GeTiO4 (P-4m2, tetragonal), on the lattice of GeSnO4; DFT (PBE); calculated smallest direct gap 1.462 eV
Al8P7As (Cm, monoclinic), +2% biaxial strain in the (010) plane; GLLB-SC; mean electron mass 0.23 electron masses
AuSn4 (Ccce, orthorhombic), -1.2% uniaxial strain along [001]; DFT (PBEsol); density of states within about 0.2 eV of the Fermi level 0.407 states/eV per atom
CdZnS2 (P-4m2, tetragonal); WC; energy relative to the P3m1 structure -15.85 meV/atom
SrZrSe3 (P63/mmc, hexagonal), at 1.5 GPa; r2SCAN meta-GGA; change in volume -3.334 %
Mg5ZnO6 (P2/m, monoclinic), -1.2% uniaxial strain along [001]; DFT (PBE); lowest optical phonon at the zone centre (negative if imaginary) 141.4 cm⁻¹; mean electronic relative permittivity 3.442; long-wavelength refractive index (mean over directions) 1.855
cubic SrTiO3; PET-OMAD-S (machine-learned potential); lowest optical phonon at the zone centre (negative if imaginary) -63.15 cm⁻¹
ZrRh3 (Pm-3m, cubic), on the lattice of VRh3; SevenNet-0 (machine-learned potential) (remark: without LO-TO splitting); top optical phonon 259 cm⁻¹
Pd2CrO4 (Fd-3m, cubic); PBE+U; largest spin moment on one atom 3.460 μB
CsRbCl2 (P4/mmm, tetragonal); AM05; energy of formation -1.87 eV per atom
BaSrTa2O6 (P4/mmm, tetragonal); MACE-MPA-0 (machine-learned potential); elastic constant C44 51.79 GPa; Poisson's ratio (Hill average) 0.317; longitudinal speed of sound in a polycrystal 5.682 km/s; transverse speed of sound in a polycrystal 2.941 km/s; elastic Debye temperature 409.2 K
K2SbNbO6 (Pmm2, orthorhombic), -3% biaxial strain in the (100) plane; RPBE; mean electron mass 0.26 electron masses
TaNbSi4 (P2); r2SCAN meta-GGA; shortest distance from Si to its first shell of neighbours 2.549 Å; longest distance from Si to its first shell of neighbours 3.336 Å
Hg4TeSe3 (P-43m, cubic); PET-OMat-S (machine-learned potential); volume 32.3 Å³ per atom
YLi2B2C (I4/mmm, tetragonal); PET-OMat-S (machine-learned potential) (remark: without LO-TO splitting); top optical phonon 1373 cm⁻¹
BaSrHfNbO6 (I-4m2); DFT (PBE); lattice constant a 5.837 Å; lattice constant c 8.260 Å; density 6.991 g/cm³; mean distance to the nearest neighbour 2.220 Å
LiFeHf2O6 (Amm2, orthorhombic); DFT (PBEsol) (remark: not the ground state); energy of formation -2.50 eV per atom
Zn5HgSe2Te4 (P3m1, trigonal); DFT (PBEsol); volume 27.1 Å³ per atom
Mg3ZnO4 (Pm-3m, cubic), +2% biaxial strain in the (001) plane; PET-OMat-S (machine-learned potential); lowest optical phonon at the zone centre (negative if imaginary) 159.3 cm⁻¹
ScVBr6 (P-31m, trigonal); vdW-DF-cx; energy of formation -1.67 eV per atom
LiYCu4 (F-43m, cubic), -2.25% uniaxial strain along [110]; DFT (PBE); density of states within about 0.2 eV of the Fermi level 0.600 states/eV per atom; energy relative to the unstrained cell 1.308 meV/atom; uniaxial stress, positive in tension -1.685 GPa
MnPdGe4 (I4/mcm, tetragonal); DFT (PBE); net moment 0.00 μB per atom
Tl5Sb4Bi (Cm, monoclinic); DFT (PBEsol); mean distance from the Tl site to its 4 nearest neighbours 2.899 Å
CdAs2O6 (P-31m, trigonal), +3% biaxial strain in the (0001) plane, other dimensions held; HSE06+D3(BJ); calculated smallest direct gap 3.498 eV
HgZn2PSb (P4mm); PET-OMat-S (machine-learned potential); volume 25.5 Å³ per atom
TiNb2N3 (C2/m), Immm order; PW91; density of states within about 0.4 eV of the Fermi level 0.455 states/eV per atom
AlB7N8 (Cmm2, orthorhombic), -3% uniaxial strain along [001]; PET-OMat-S+D3(BJ) (machine-learned potential); volume 9.1 Å³ per atom
Ta6AuPd (Pm-3, cubic); DFT-LDA; density of states within about 0.2 eV of the Fermi level 1.196 states/eV per atom
Mg3Cd3Zn2S8 (C2/m, monoclinic); r2SCAN meta-GGA (remark: doubtful); mean electron mass 0.29 electron masses
Ge2STe (Pm, monoclinic), +1.6% biaxial strain in the (100) plane; DFT (PBE); longest distance from Te to its first shell of neighbours 3.245 Å; strain normal to the (100) plane -0.785 %
PbSnO3 (P4mm, tetragonal), on the lattice of PbTiO3; DFT (PBEsol) (remark: without LO-TO splitting); top optical phonon 814 cm⁻¹
TiNbAlC (P-6m2); PET-MAD-S 1.6 (machine-learned potential); shear modulus (Hill average) 120.7 GPa; Young's modulus (Hill average) 287.6 GPa; elastic constant C11 313.9 GPa; elastic constant C12 66.23 GPa; elastic constant C13 94.58 GPa; elastic constant C33 260.0 GPa